Relaxed structures from a DFT study of interstitial H near the interface of orthorhombic HfO2(100) on amorphous SiO2

They can include metastable forms and reference structures, such as a clean host or a free molecule. Learned potentials proposed many of the starting structures, and made any amorphous part.

A periodic cell (HHf100O348Si74, net moment 1 μB), relaxed in HSE06:
523
Lattice="11.312 11.2991 0 -11.2096 11.2991 0 0 0 25.829" pbc="T T T"
O -1.613 7.974 0.014
O -0.088 10.219 0.038
O -1.564 19.272 0.006
O -0.05 21.525 0.038
O 2.878 6.016 0.147
O -4.491 12.376 0.14
O -6.327 7.644 0.221
O 4.943 7.649 0.221
O 6.766 12.382 0.153
O 2.921 17.308 0.167
O 0.349 6.771 0.319
O -4.024 8.843 0.261
O 7.243 8.854 0.271
O -1.931 13.212 0.299
O 9.325 13.214 0.3
O 0.388 18.063 0.324
O -8.821 10.917 0.379
O 2.453 10.924 0.388
O 4.92 15.449 0.426
O -6.334 15.454 0.413
Hf 2.452 13.137 0.942
Hf -2.181 4.12 0.954
Hf 1.097 4.968 0.968
Hf -8.814 13.133 0.951
Hf -2.134 15.417 0.953
Hf 1.138 16.257 0.955
Hf -7.717 9.295 1.086
Hf 3.551 9.298 1.089
Hf -0.008 8.573 1.192
Hf 0.042 19.874 1.187
Hf 4.618 5.878 1.285
Hf -4.454 10.685 1.252
Hf 6.808 10.692 1.263
Hf -5.331 14.095 1.344
Hf 4.669 17.175 1.291
Hf -3.067 7.381 1.4
Hf -0.783 11.907 1.43
Hf 10.473 11.91 1.436
Hf 5.931 14.095 1.358
Hf -3.014 18.682 1.401
O -2.503 10.707 1.746
O 8.757 10.713 1.755
O -6.985 12.907 1.78
O 4.274 12.905 1.786
O -0.345 15.003 1.848
O -0.392 3.707 1.851
O -4.708 6.19 1.88
O 1.857 8.432 1.893
O -4.656 17.494 1.876
O 1.902 19.728 1.895
O 0.941 1.091 2.449
O 2.012 3.39 2.433
O -5.946 10.055 2.394
O 5.316 10.056 2.401
O 0.995 12.392 2.445
O -3.544 14.625 2.414
O 7.723 14.624 2.422
O 2.064 14.693 2.43
O -2.407 5.593 2.573
O 3.194 5.567 2.639
O -7.112 7.881 2.643
O -1.376 7.906 2.553
O 4.153 7.877 2.642
O -2.356 16.892 2.574
O -1.322 19.204 2.551
O -0.266 10.192 2.67
O -4.745 12.314 2.709
O 6.513 12.317 2.725
O 3.266 16.866 2.661
O -0.216 21.49 2.672
O 0.717 6.127 2.94
O 0.772 17.419 2.943
O -3.782 8.642 2.982
O 7.482 8.642 2.987
O -8.243 10.684 3.012
O 3.019 10.682 3.02
O -5.922 15.311 3.017
O 5.345 15.298 3.033
O -1.492 1.625 3.113
O -1.44 12.923 3.105
Hf 0.261 2.838 3.609
Hf -4.228 5.094 3.641
Hf 2.416 7.301 3.607
Hf -6.613 11.811 3.591
Hf 4.643 11.812 3.599
Hf 0.311 14.138 3.606
Hf -4.18 16.399 3.636
Hf 2.465 18.593 3.609
Hf -2.023 9.66 3.704
Hf 9.241 9.658 3.709
Hf 3.417 4.06 4
Hf -0.998 6.281 4.011
Hf -5.626 8.555 3.956
Hf 5.636 8.559 3.958
Hf -9.996 10.832 3.974
Hf 1.261 10.837 3.973
Hf -3.29 13.108 4.006
Hf 7.974 13.107 4.018
Hf 3.472 15.355 4.011
Hf -0.944 17.576 4.012
O -7.725 13.267 4.443
O -0.956 4.226 4.519
O -5.453 6.499 4.48
O 5.803 6.504 4.475
O 1.25 8.753 4.498
O -3.189 11.059 4.522
O 8.074 11.058 4.527
O 3.539 13.265 4.461
O -0.906 15.523 4.518
O 1.305 20.049 4.503
O 0.516 1.282 5.016
O -1.731 8.077 5.043
O -6.214 10.315 5.007
O 5.052 10.32 5.013
O 0.562 12.583 5.01
O -3.938 14.857 5.039
O -1.675 19.374 5.045
O 2.739 5.807 5.101
O 7.329 14.855 5.052
O 2.79 17.1 5.109
O 1.671 3.538 5.201
O -2.823 5.806 5.199
O -7.329 8.044 5.24
O 3.927 8.055 5.236
O -0.587 10.339 5.243
O 1.721 14.834 5.21
O -2.775 17.107 5.197
O -5.05 12.595 5.284
O 6.214 12.593 5.309
O -0.531 21.636 5.251
O 0.17 6.517 5.716
O -4.336 8.792 5.675
O 6.926 8.796 5.675
O -8.801 11.042 5.708
O 2.459 11.05 5.709
O -2.084 13.324 5.745
O 4.71 15.548 5.715
O -6.557 15.553 5.705
O 0.223 17.811 5.72
O 9.185 13.32 5.756
Hf 0.07 8.601 6.25
Hf -2.187 4.07 6.279
Hf 4.553 6.324 6.258
Hf -4.439 10.854 6.256
Hf 6.833 10.851 6.267
Hf -8.908 13.092 6.252
Hf 2.341 13.091 6.263
Hf -2.15 15.371 6.276
Hf 4.605 17.613 6.263
Hf 0.123 19.896 6.257
Hf 1.351 5.115 6.639
Hf -3.177 7.397 6.579
Hf -7.628 9.63 6.595
Hf 3.638 9.644 6.597
Hf -0.896 11.928 6.593
Hf 10.384 11.927 6.602
Hf -5.38 14.166 6.635
Hf 1.402 16.41 6.644
Hf -3.125 18.7 6.584
Hf 5.889 14.165 6.651
O -4.862 6.205 7.107
O 1.908 8.537 7.123
O -7.085 13.012 7.133
O -4.816 17.516 7.1
O 1.961 19.801 7.124
O -0.366 3.959 7.162
O -2.628 10.786 7.16
O 8.651 10.789 7.16
O 4.16 13.045 7.182
O -0.325 15.265 7.165
O 0.844 1.135 7.583
O -1.401 7.933 7.625
O -5.865 10.187 7.626
O 5.393 10.21 7.632
O 0.87 12.432 7.571
O -1.346 19.23 7.628
O 3.138 5.653 7.672
O -3.61 14.724 7.688
O 7.667 14.721 7.704
O 3.187 16.932 7.669
O -2.511 5.664 7.814
O -7.005 7.933 7.845
O 4.261 7.954 7.832
O -0.27 10.175 7.795
O -2.478 16.966 7.816
O -0.193 21.479 7.814
O 1.975 3.395 7.889
O -4.715 12.449 7.925
O 6.552 12.457 7.946
O 2.021 14.674 7.907
O 0.764 6.248 8.327
O -3.759 8.523 8.327
O 7.505 8.541 8.32
O -8.191 10.751 8.348
O 0.808 17.541 8.339
O -1.501 1.732 8.424
O 3.068 10.782 8.359
O -1.482 13.033 8.411
O 5.295 15.24 8.411
O -5.98 15.253 8.387
Hf 0.201 2.865 8.929
Hf -4.327 5.184 8.885
Hf 2.493 7.416 8.852
Hf -2.068 9.7 8.853
Hf 9.2 9.702 8.859
Hf -6.494 11.922 8.912
Hf 4.775 11.936 8.931
Hf 0.213 14.173 8.926
Hf -4.306 16.494 8.885
Hf 2.534 18.691 8.852
Hf -10.019 10.815 9.148
Hf 1.216 10.783 9.126
Hf -1.085 6.397 9.164
Hf -1.055 17.676 9.17
Hf 3.405 4.047 9.3
Hf -5.573 8.653 9.261
Hf 5.683 8.678 9.27
Hf -3.326 13.211 9.32
Hf 7.964 13.203 9.329
Hf 3.461 15.303 9.312
O 1.194 8.732 9.64
O -5.574 6.564 9.672
O 5.67 6.59 9.665
O 1.304 20.065 9.674
O -0.962 4.331 9.815
O -7.73 13.264 9.797
O -0.953 15.624 9.823
O 8.237 11.207 9.928
O -3.033 11.202 9.95
O 3.568 13.243 9.969
O 0.696 1.245 10.106
O 0.683 12.518 10.073
O 2.699 5.85 10.236
O -1.705 8.138 10.214
O -6.134 10.401 10.224
O 5.158 10.443 10.224
O 2.777 17.093 10.22
O -1.646 19.434 10.214
O -0.602 10.345 10.331
O -0.519 21.653 10.348
O -2.871 5.941 10.371
O -3.968 14.98 10.353
O 7.346 14.991 10.388
O -2.846 17.241 10.382
O -7.391 8.132 10.515
O 3.865 8.196 10.501
O 1.634 3.551 10.616
O -5.077 12.713 10.567
O 6.226 12.751 10.599
O 1.643 14.819 10.588
O 6.979 8.925 10.943
O -0.005 6.545 11.004
O -4.305 8.906 10.956
O -6.603 15.648 11.002
O 4.693 15.568 11.021
O 0.068 17.85 10.982
O -2.121 2.195 11.129
O 2.243 10.811 11.093
O -8.85 10.884 11.137
O -2.124 13.488 11.122
Hf 4.424 6.415 11.41
Hf 0.119 8.64 11.416
Hf 4.509 17.631 11.402
Hf 0.16 19.926 11.412
Hf -2.229 4.25 11.469
Hf 2.206 12.843 11.48
Hf -8.915 12.926 11.498
Hf -2.275 15.537 11.493
Hf -4.579 10.917 11.629
Hf 6.728 10.924 11.641
Hf -1.299 11.701 11.649
Hf 10.052 11.725 11.675
Hf 1.238 5.268 11.836
Hf -3.056 7.521 11.813
Hf 1.265 16.534 11.809
Hf -3.023 18.825 11.825
Hf -5.493 14.297 12.029
O -4.892 6.301 12.136
O 6.34 6.375 12.127
Hf 5.957 14.33 12.078
Hf -7.884 9.391 12.206
O 1.811 8.218 12.276
Hf 3.33 9.486 12.299
O 1.857 19.523 12.283
O -0.418 3.961 12.495
O -0.421 15.275 12.473
O 0.355 1.463 12.604
O -2.865 11.056 12.57
O 8.464 11.066 12.55
O 0.314 12.773 12.569
O 3.014 5.796 12.825
O 3.045 17.078 12.778
O -1.401 8.153 12.86
O -0.331 10.289 12.905
O 3.513 12.283 12.92
O -1.354 19.451 12.859
O -0.238 21.572 12.922
O -2.49 5.774 12.955
O 5.172 10.356 13.045
O -2.49 17.07 12.97
O -6.65 7.683 13.126
O 4.587 7.746 13.138
O -6.139 10.336 13.085
O -5.209 12.532 13.106
O 6.136 12.559 13.099
O 1.931 14.559 13.217
O -3.823 15.078 13.174
O 7.525 15.07 13.197
O 1.923 3.26 13.292
Si 0.312 2.851 13.4
O -7.96 12.129 13.379
Si 0.313 14.163 13.367
Si -5.171 7.167 13.543
Si 6.065 7.221 13.548
O -3.994 8.217 13.523
O 7.264 8.25 13.531
O 4.576 14.697 13.54
Si 4.833 11.809 13.741
O -6.675 14.703 13.653
O 0.845 17.124 13.731
O 0.801 5.842 13.755
H -8.521 11.434 13.845
Si -6.385 11.753 13.877
Si -0.967 9.254 13.993
Si -0.907 20.541 13.995
Si -3.446 5.119 14.113
O -8.591 9.858 14.131
Si -3.476 16.407 14.108
O 2.702 9.858 14.167
Si 2.274 6.121 14.306
Si 3.201 14.784 14.336
Si 2.324 17.393 14.266
Si 3.163 3.513 14.434
O -4.79 5.955 14.59
O -4.796 17.288 14.579
O -0.272 2.654 14.846
O 0.304 8.715 14.812
O -0.222 13.98 14.828
O 0.353 19.967 14.811
O -2.103 9.587 15.096
O 9.186 9.593 15.11
O 2.933 16.163 15.125
O 2.61 18.717 15.123
Si 1.923 20.184 15.134
O 2.862 4.897 15.193
O 2.533 7.439 15.176
Si 1.874 8.922 15.168
O 4.8 11.972 15.368
O 2.883 13.626 15.425
O -2.56 4.97 15.451
O -6.385 11.965 15.493
O -8.332 13.659 15.547
O -2.6 16.269 15.463
O 0.413 11.599 15.945
O -10.826 11.587 15.969
Si -0.252 1.75 16.182
Si -0.181 13.076 16.161
Si 4.122 13.117 16.325
O -1.786 7.349 16.421
Si -7.078 13.145 16.418
O -1.741 18.632 16.407
O 5.053 14.453 16.489
Si -2.096 8.935 16.594
O 9.51 12.842 16.584
O -1.73 12.891 16.575
O -6.148 14.474 16.573
Si -2.009 20.222 16.6
O 1.877 20.797 16.649
Si -1.88 5.764 16.697
O 1.783 9.528 16.689
Si -1.856 17.047 16.683
O -0.455 16.293 16.991
O -0.485 5.019 17.051
Si 0.542 10.471 17.124
Si 0.649 21.735 17.125
O 7.493 14.379 17.242
O 0.523 2.618 17.3
O 0.62 13.942 17.264
O -3.72 14.385 17.343
O -3.521 9.139 17.393
O 7.79 9.144 17.414
O -0.864 9.67 17.366
O -0.754 20.931 17.368
Si 6.038 14.885 17.692
O 3.699 12.685 17.834
Si 8.678 13.472 17.812
Si -5.168 14.906 17.78
O -7.505 12.699 17.917
Si -2.518 13.468 17.852
Si -0.236 3.801 18.103
O -2.681 5.565 18.068
Si -0.149 15.115 18.072
O 6.096 16.455 18.103
O -2.588 16.866 18.099
O -5.119 16.48 18.172
O -10.293 11.241 18.48
O 0.826 11.326 18.473
O -1.602 3.101 18.657
O -3.121 12.228 18.672
O 8.02 12.281 18.665
O -1.473 14.386 18.689
Si -4.224 8.902 18.863
Si 7.088 8.909 18.883
Si -3.975 5.799 18.962
O 5.571 14.055 18.993
Si -3.864 17.117 19.017
O -5.636 14.076 19.081
O 5.473 9.037 19.158
O -5.833 9.063 19.167
O 0.643 4.284 19.34
O -4.006 7.367 19.255
O 7.346 7.387 19.308
Si 4.272 13.151 19.298
O 0.739 15.652 19.279
Si -6.931 13.163 19.375
O 1.262 6.854 19.653
O 1.317 18.212 19.672
O -3.491 9.915 19.884
O 7.795 9.953 19.894
O 10.059 11.303 19.93
Si 8.479 11.408 19.938
Si 0.391 22.239 19.938
O 0.588 9.336 19.988
Si 0.329 10.91 19.952
Si -2.786 11.357 19.982
O 4.74 11.848 20.102
O 0.555 20.662 20.117
O -1.22 11.187 20.151
O -6.456 11.859 20.168
O 3.316 13.963 20.342
Si 1.219 16.74 20.336
O -3.831 5.056 20.381
Si 1.143 5.402 20.358
O -8.205 8.741 20.398
O 3.094 8.656 20.374
O -7.9 13.963 20.41
O -3.735 16.367 20.434
Si 1.551 8.191 20.522
Si -6.599 8.786 20.592
Si 4.694 8.761 20.576
Si 1.579 19.533 20.573
O 2.611 5.084 20.913
O 2.69 16.405 20.877
O 1.082 11.716 21.111
O -10.237 11.779 21.118
O -3.285 12.182 21.249
O 5.12 15.621 21.195
O -6.14 15.7 21.215
O -6.102 7.43 21.326
O 5.222 7.429 21.331
O 8.09 12.202 21.263
Si 3.568 3.92 21.435
Si 3.599 15.196 21.391
O 0.246 16.802 21.635
O 0.17 5.506 21.651
O -6.214 9.903 21.704
O 5.044 9.91 21.665
Si -6.523 11.474 21.74
Si 4.739 11.482 21.682
Si -4.632 15.927 21.7
Si 6.619 15.91 21.667
O 1.043 7.931 22.042
O 1.125 19.214 22.095
O 7.285 14.566 22.24
O -4.02 14.554 22.26
O -7.963 11.736 22.352
O 3.332 11.76 22.363
Si -3.99 12.961 22.432
Si 7.308 12.973 22.405
Si -9.531 11.978 22.541
Si 1.755 11.951 22.542
O 5.822 12.357 22.495
O -5.472 12.346 22.601
O -4.781 5.768 22.799
Si 0.444 6.62 22.801
O -4.701 17.074 22.844
Si 0.504 17.892 22.813
Si -5.814 7.016 22.867
Si 5.476 7.027 22.88
O 3.372 3.686 23.03
O 3.383 14.967 22.985
O 1.391 2.154 23.14
O 1.426 13.419 23.137
O 4.09 6.706 23.628
O -10.043 10.898 23.646
O 4.127 17.981 23.637
O -0.907 6.761 23.665
O -5.1 8.209 23.724
O 6.177 8.231 23.73
O 1.255 10.87 23.651
O -0.858 18.038 23.66
O 1.618 6.237 23.824
O -3.103 12.71 23.766
O 8.139 12.713 23.772
O 1.66 17.491 23.849
Si 2.51 2.855 24.125
Si 2.545 14.144 24.105
Si 2.825 6.964 24.638
Si 2.865 18.244 24.648
O -7.904 13.037 24.95
O 3.359 13.046 24.94
O 2.66 8.486 25.149
O 2.696 19.769 25.149
Si -5.398 8.674 25.224
Si 5.872 8.685 25.231
Si -10.123 11.07 25.232
Si 1.154 11.061 25.234
Si -1.11 6.432 25.254
Si -3.295 13.221 25.258
Si 7.957 13.228 25.263
Si -1.066 17.726 25.252
O 1.874 3.575 25.49
O -0.619 4.79 25.515
O 1.913 14.87 25.471
O -0.576 16.082 25.51
O -6.065 10.097 25.612
O 5.202 10.106 25.622
O -3.791 14.717 25.613
O 7.466 14.724 25.621
O 0.581 1.234 25.758
O -2.656 5.888 25.803
O 0.639 12.525 25.752
O -2.609 17.186 25.805
